Simulation summary

crystal & symmetry & case & functional & remark & result \\
\hline
pyridine adsorbed on α-cristobalite SiO2(101) with 4.9 Si-CH3 per nm² & - & coverage 0.61 per nm², intact & ωB97M-V//r²SCAN+rVV10 & not checked against measurements & adsorption energy E_ads (negative = exothermic) -0.39 eV \\
aqueous cleavage of the Si-O bond of SiF-O at a corner of the cage Si4O6, whose other corners bear H (a cluster model of SiO2) by acid hydrolysis with H3O⁺ & - & 3 further explicit waters, etchant at 1 mol/L, a second alternative to the lowest path found, associative path & r²SCAN-D4/SMD//B3LYP-D4 & this method missed its lab check; probably too high, as the hydronium must stay beside the bond & ΔG‡ at 25 °C (maximum rise in G from the reactants or any prior minimum) 59.9 kJ mol⁻¹ \\
bare Mo(110) surface & - & surface Mo atom (bonded to 10 Mo, and to 2 O of the adsorbate; 0.1 Å above the adsorbate-free surface's top heavy atom; one of 2 alike) beside reacted RuO4 (split into ORu (on Mo) and 3 × O (on Mo)), coverage 0.89 per nm² & r²SCAN+rVV10 & other products may be lower & lower end of the Mo–Mo bond-length range 2.66 Å; largest bond length d(Mo–Mo) 3.22 Å; length of the shortest molybdenum–oxygen bond to the adsorbate 2.04 Å; longest Mo–O(ads) bond length 2.18 Å \\
amorphous Ga2O3 & - & O atom (bonded to 3 Ga; 3.60 Å from the defect) at interstitial H (charge +1; as a hydroxyl; nearest metals Ga at 2.5 Å, Ga at 2.7 Å, Ga at 2.8 Å, Ga at 2.8 Å and Ga at 2.8 Å) & r2SCAN & not checked against measurements; a learned potential made the glass; without the cell's charged background, about 0.2 eV higher per unit of positive charge; with the core hole its sign may differ & O 1s binding energy shift in the initial-state approximation, relative to the O mean in the pristine film 0.28 eV; initial-state chemical shift of the O 1s XPS binding energy from the same atom's defect-free value 0.29 eV \\
bare TiN(100) & - & N atom (bonded to 2 H and N, and to Ti of the surface; one of 2 alike) of intact adsorbed N2H4, coverage 0.86 per nm² & r²SCAN+rVV10 & - & d(N–H) 1.02 Å; nitrogen–nitrogen bond length 1.45 Å; d(N–Ti_surf) 2.43 Å; perpendicular height above the outermost heavy atom of the adsorbate-free substrate 2.2 Å \\
decomposition of surface-bound CHCHCO to surface-bound CCHCO and hydrogen adatom on Rh(111) & - & - & rev-vdW-DF2 & this method missed its lab check & intrinsic activation energy of the surface step, from the adsorbed reactant 0.50 eV \\
wurtzite GaN & P63mc & F on N's site next to a vacancy of Ga, charge 0, spin 1/2, about C1 symmetry, nucleus: Ga with 4 N at 1.93 to 1.95 Å, 1.93 Å from the atom with the most spin & HSE06 & the isotropic part lacks core polarization & gallium-69 hyperfine parameter along the principal axis of weakest coupling -90.3 MHz; ⁶⁹Ga A-tensor eigenvalue of intermediate magnitude -99.7 MHz; principal value of A(⁶⁹Ga) with the greatest magnitude -103 MHz \\
otherwise H-covered Si(110) & - & reaction Si2H5* + H* → SiH2* + SiH4(g) (elimination from an adsorbed fragment; the group's SiH3 leaves with the other site's H, and its Si atom bonds to that site) at two bonded surface atoms (Si-Si2H5 and Si-H), 1.25 nm² cell & transition-state theory on HSE06-D3(BJ)//r²SCAN+rVV10 with a ωB97M-V cluster correction & not checked against measurements; a lower path may exist & log10 of the first-order rate constant for barrier crossing in 1/s at 400 °C -8.9; log10 of the first-order rate constant for barrier crossing in 1/s at 600 °C -3.9; log10 of the first-order rate constant for barrier crossing in 1/s at 800 °C -0.7; log10 of the first-order rate constant for barrier crossing in 1/s at 1000 °C 1.5 \\
amorphous InGaZnO4 (cooled at 270 K/ps) & - & O atom (bonded to 1 In, 1 Ga and 2 Zn; 2.50 Å from the defect) at interstitial H (charge -1; as H on metal; nearest metals In at 1.8 Å, Zn at 2.1 Å, In at 2.8 Å, Ga at 3.1 Å and Zn at 3.3 Å) & HSE06 on r²SCAN geometries & such values missed their lab check; a learned potential made the glass; usually not the lowest form at this charge; includes a lasting rearrangement of the glass & ¹⁷O QCC (C_Q) -3.73 MHz \\
bare Ru(0001) surface & - & Cl atom (bonded to Mo) of intact adsorbed MoCl5, coverage 0.99 per nm² & r²SCAN ΔSCF on r²SCAN+rVV10 geometries & not checked against measurements & Cl 2p3/2 binding-energy shift excluding final-state relaxation, relative to Cl bound to H in gaseous HCl and aligned to the vacuum level by adding the adsorbate-free work function -1.16 eV \\
decomposition of surface-bound CH3C(CH)O to surface-bound CH3C(C)O and hydrogen adatom on Co(0001) & - & - & rev-vdW-DF2 & - & carbon-hydrogen distance in the activated complex (bond being broken) 1.70 Å; imaginary frequency of the transition state (magnitude, rigid slab) 739 cm^-1; Bader charge on the adsorbate in the transition state (net) -0.82 e; ZPE correction to the forward barrier -0.14 eV \\
gaseous In(SH)⁻ & - & doublet, anion of: (sulfanyl)indium & ωB97X-D3(BJ) & - & harmonic normal-mode frequency no. 1 of 3 counted from the lowest 251 cm^-1; harmonic normal-mode frequency no. 2 of 3 counted from the lowest 456 cm^-1; harmonic normal-mode frequency no. 3 of 3 counted from the lowest 2744 cm^-1 \\
gaseous SiI4 & - & name: silicon tetraiodide & ωB97M-V//ωB97X-D3(BJ) & - & VIE 9.49 eV \\
an extra C atom in amorphous Ru50Ta50 & - & in one cell, at the most stable site, with nearby atoms Ru 2.10, Ta 2.14, Ta 2.15, Ru 2.17, Ta 2.17, Ta 2.21 Å away, without zero-point energy & r2SCAN & not checked against measurements; a learned potential made the glass & solution energy at the most stable site (per atom, from diamond) -1.01 eV \\
gas-phase reaction WF4 + H2 → WHF3 + HF & - & - & ωB97M-V//PBE0-D3(BJ) & not checked against measurements & ΔrH(298 K) 108.1 kJ mol⁻¹; G(products) − G(reactants) at 298 K and 1 bar 93 kJ mol⁻¹; G(products) − G(reactants) at 500 K and 1 bar 83 kJ mol⁻¹; G(products) − G(reactants) at 700 K and 1 bar 73 kJ mol⁻¹ \\
neutral Ne atom interacting with a neutral Na atom in vacuum & - & lowest electronic state found, head-on collision, by centre-of-mass energy & scalar-relativistic CCSD(T) & not checked against measurements & r_min at 1 eV 1.761 Å; r_min at 3 eV 1.510 Å; r_min at 10 eV 1.256 Å; r_min at 30 eV 1.032 Å; r_min at 100 eV 0.746 Å; r_min at 300 eV 0.4976 Å \\
indium zinc oxide (amorphous, 2 In per 1 Zn) & - & In atom (bonded to 6 O at 2.05 to 2.37 Å), defect-free, quenched sample 1 & HSE06 on r²SCAN geometries & such values missed their lab check, which had only other elements; a learned potential made the glass; the sign means little, as η is near 1 & ¹¹⁵In nuclear quadrupole coupling constant (C_Q) 235 MHz \\
gaseous SnCl2(OH)2 & - & name: dichlorodihydroxotin & binary-encounter-Bethe (BEB) theory on Hartree-Fock orbitals with an ωB97M-V threshold & not checked against measurements & electron-impact total ionization cross section (TICS) at 200 eV 9.52 Å²; electron-impact total ionization cross section (TICS) at 500 eV 5.66 Å²; electron-impact total ionization cross section (TICS) at 1000 eV 3.45 Å² \\
gas-phase reaction SiI3N(C(CH3)(NCH3))(CH3) → CH3NC(CH3)NCH2 + SiHI3 & - & - & transition-state theory on ωB97M-V//PBE0-D3(BJ) with Lindemann falloff & this method missed its lab check on main-group rates & log10 of the rate constant in s⁻¹ at 300 °C in 100 Pa of N2 -9.6 \\
Cl on S's site beside Cl on S's site across the layer in free-standing monolayer 2H-MoS2 & - & - & dielectric-dependent range-separated hybrid r²SCAN & such values missed their lab check & (0/-1) thermodynamic transition level above the valence band edge 2.64 eV; (0/-1) thermodynamic transition level below the conduction band edge 0.11 eV; Fermi-level position of the 0/-1 charge-state transition, with the vacuum level as zero -4.02 eV \\
OH⁻-mediated Ti–O bond scission in the TiO2 model cluster TiF3-OTi(OH)3 in water & - & 3 further explicit waters, etchant at 1 mol/L, hydrolysis & LC-ωPBE-D3(BJ)/SMD//B3LYP-D4 & this method missed its lab check; includes the metal's uptake of water; the metal may hold too few waters; forms with a further bridge, which can be much lower, were left out & ΔG of the reactant complex vs. separated reactants (25 °C) -80.7 kJ mol⁻¹; Gibbs free energy of activation for Ti–O bond cleavage at 25 °C relative to the separated reactants -36.0 kJ mol⁻¹; free energy of the product complex with respect to the isolated reactants at 25 °C -60.4 kJ mol⁻¹ \\
gas-phase reaction AlH3(NEtMe2) → AlH(NEtMe2) + H2 & - & - & PBE0-D3(BJ) & not checked against measurements & enthalpy of activation at 298 K (one step) 252.9 kJ mol⁻¹; single-step entropy of the transition state relative to the reactants at 298 K and 1 bar -2 J/(mol K) \\
uncharged aqueous species [Y(HO2)2(OH)(H2O)3] & - & distorted dodecahedral, singlet, ligand bound by 2 O and 2 OH, protonated at coordinated O ×2; ligand, in any protonation state: peroxide & ωB97M-V/SMD//B3LYP-D4 with no outer waters & - & lowest Wiberg bond order from Y to the ligand's O 0.47; highest Wiberg bond order from Y to the ligand's O 0.48; Wiberg bond order from Y to the ligand's OH 0.25; Y-OH bond order (Wiberg) 0.54; minimum Y–water Wiberg bond order 0.24; greatest Y–O_w Wiberg index among the water ligands 0.29 \\
amorphous InGaZnO_x (In/Ga/Zn molar ratio 1/4/1) & - & Ga atom (bonded to 4 O; 2.93 Å from the defect) at an O vacancy holding two H (charge 0; as two H on metals; the missing O was bonded to 1 In and 2 Ga; nearest metals Ga at 2.1 Å, Ga at 2.4 Å, In at 2.5 Å, Ga at 2.9 Å and Ga at 3.3 Å) & LAK on r²SCAN geometries & such values missed their lab check; a learned potential made the glass & quadrupole interaction constant C_Q of the ⁷¹Ga nucleus -11.4 MHz \\
NO adsorbed on Al-terminated Al3Ta(110) & - & - & detailed balance with unit sticking on optB88-vdW//rev-vdW-DF2 & the same calculation in rev-vdW-DF2 missed its lab check on binding energies & log10 k_des (s⁻¹) at 200 °C -10.8; log10 k_des (s⁻¹) at 300 °C -6.0; log10 k_des (s⁻¹) at 400 °C -2.6 \\
the reaction cyclo[CH(Si)CHCHCHCH]* → (Cp)* + Si* on Si-terminated TiSi(210) (axes b < c < a) & - & - & r²SCAN+rVV10//rev-vdW-DF2 & the same calculation in rev-vdW-DF2 missed its lab check; the saddle has no imaginary mode on a rigid slab; the saddle is mainly another motion than the bond's breaking & intrinsic activation energy of the surface step, from the adsorbed reactant 0.58 eV \\
gaseous Si(O)MeCl & - & name: chloro(methyl)oxosilicon & ωB97M-V//ωB97X-D3(BJ) & not checked against measurements & VIE 10.60 eV; adiabatic ionisation energy 10.05 eV; EA_adiab 0.97 eV; anion VDE 2.11 eV \\
Pca2₁ ZrO2 with 6.25% Dy on cation sites, compensated by vacancies on 1.56% of O sites & - & stress-free, one quasi-random Zr30Dy2O63 cell, single domain, axis 1 the long one and 3 along the polarization as counted from fluorite & r²SCAN+rVV10 & not checked against measurements & elastic stiffness constant C11 357 GPa; elastic stiffness constant C22 372 GPa; elastic stiffness constant C33 366 GPa; elastic stiffness constant C23 124 GPa; elastic stiffness constant C13 112 GPa; elastic stiffness constant C12 144 GPa \\
indium zinc oxide (amorphous, 1 In per 1 Zn) & - & O atom (bonded to 1 In and 3 Zn; 2.78 Å from the defect) at interstitial H (charge -1; as a hydroxyl; nearest metals Zn at 2.4 Å, Zn at 2.5 Å, In at 2.5 Å, In at 2.6 Å and In at 2.7 Å) & r2SCAN & such values missed their lab check; a learned potential made the glass; it may ionize in a larger cell; metals trap two of the electrons, and in HSE06 such forms are almost never as stable as charge +1; includes a lasting rearrangement of the glass; the sign means little, as η is near 1 & ¹⁷O QCC (C_Q) 2.99 MHz; EFG asymmetry parameter η 0.91 \\
Li adatom on free-standing single-layer 1H-MoS2 under 4% biaxial tensile strain, with one S vacancy in the top face and one in the bottom face as close as possible & - & - & r²SCAN+rVV10 & this method missed its lab check & E_ads at the most favorable site, referenced to the isolated atom, positive for binding 2.95 eV; transition-state energy relative to the isolated atom, for passage through the sheet -0.38 eV; adsorption energy at the most stable site relative to bulk Li, negative if more stable than the bulk -1.33 eV; formation energy of the pass-through transition state, referenced to bulk Li 1.24 eV; energy relative to an adatom on the pristine sheet at its deepest site -0.42 eV; energy of the penetration transition state referenced to the adatom on the pristine sheet 2.15 eV \\
P substituting for Al at the Σ3 (112)[1-10] symmetric tilt grain boundary in L12 Al3Sc & - & 0.61 solute atoms per nm² & RPBE & not checked against measurements & segregation energy at the most favorable site relative to the corresponding bulk Al3Sc site, negative if segregating -1.04 eV \\
amorphous TiO2 with 4.1×10¹⁴ OH/cm² & - & reaction O-[C4H12NSi]* + Ti(NMe2)4 → O-Ti(NMe2)3* + [C4H12NSi]NMe2* (Ti(NMe2)4 = tetrakis(dimethylamido)titanium) at a full inhibitor layer of bis(dimethylamino)dimethylsilane (bound by SiMe2(NMe2)2 + H* → SiC4H12N* + C2H7N; 2.0 per nm²), less one molecule per cell,, 1.46 nm² cell, gas at 10 Pa & transition-state theory on rev-vdW-DF2//r²SCAN+rVV10 & not checked against measurements; from a constrained structure, not a true saddle; one patch of a glass that a learned potential made; the true top may be higher; with estimated vibrations & log10 of the surface reaction rate constant relative to the adsorbed state, k in s⁻¹, T = 250 °C -4.6 \\